Computed values

We ran an optimally tuned hybrid (PBE-based) on Tl3OBr (P6_3/mmc) and found that its SR exact-exchange weight from optimal tuning is 12.6 % and its spread Ω of the Wannier function used in the optimal tuning is 2.49 Å².